Q: What does vdW-DF-C09 give for a neutral Pt monovacancy (V_Pt) in PtCu6Zn (P4/mmm) (32 atoms/cell)?
A: The density of states within about 0.4 eV of the Fermi level is 0.316 states/eV per atom.